Computed values

Compound & Space group & Functional & Energy difference between the n-type and p-type doping limits [eV] \\
\hline
Li8Ge2TeSe7 & Pmn21 & derived from HSE06, and from the study of doping limits (r2SCAN+rVV10, against HSE06's band edges) & 1.15 \\
Cd$_2$PI & I$\bar{4}$2d & derived from HSE06, and from the study of doping limits (r2SCAN, against HSE06's band edges) & 1.23 \\
Sn2O3 & Iba2 & derived from HSE06, and from the study of doping limits (r2SCAN+rVV10, against HSE06's band edges) & 2.50 \\
Mg$_3$Si$_2$Te$_6$ & P$\bar{3}$1c & derived from HSE06, and from the study of doping limits (r2SCAN, against HSE06's band edges) & 0.75 \\